Calculated properties

| formula | symmetry | system | method | remark | result |
|---|---|---|---|---|---|
| α-Al$_{2}$O$_{3}$(0001) hydroxylated to 15.3 bridge-bonded OH per nm² | - | ordered monolayer of the aminosilane C15H36N2Si (O-H* + R-SiMe2(NMe2) → O-SiMe2R* + HNMe2, R = 11-aminoundecyl) | optB88-vdW on rev-vdW-DF2 geometries | this kind of calculation missed its lab check | packing density with the lowest energy per molecule (out of 2.04, 2.56 and 3.41) 2.04 molecules/nm² |
| surface reaction CH$_{3}$OH(ads) + Cl(ads) → CH$_{3}$O(ads) + HCl(ads) on Mo(110) bearing 5.3 preadsorbed Cl per nm² | - | 1.12 nm² cell | harmonic transition-state theory on RPBE//rev-vdW-DF2 | an adsorbed state may be short-lived; the layer rearranges into a higher form than its reference, and a lower one may exist | log10 of the backward rate constant in s⁻¹ (300 °C, per site at unit coverages) 12.2 |
| 4H-SiC | P63mc | Cl on C's site, 4H polytype, hexagonal (h) C site, charge -1, no free-carrier scattering, 1e20 defects/cm³, averaged over directions | r²SCAN + T-matrix and Boltzmann transport | this method missed its lab check on dopants that give free carriers | lattice thermal conductivity at 300 K (with only the defect's mass change) 322 W/(m K) |
| β-gallium oxide | - | vacancy-Zn pair (VO–ZnGa), charge 0, spin 1/2, on the O site with 3 Ga at a mean 1.91 Å and the Ga site with 6 O at a mean 2.00 Å, about C1 symmetry, nucleus: Ga with 5 O at 1.91 to 1.98 Å, 3.51 Å from the atom with the most spin | DD-PBE0 on HSE06 geometries | this charge is never the stable one; the isotropic part lacks core polarization | isotropic ⁶⁹Ga hyperfine coupling a 77.6 MHz; axial ⁶⁹Ga hyperfine coupling b (A∥ = a + 2b) 6.94 MHz |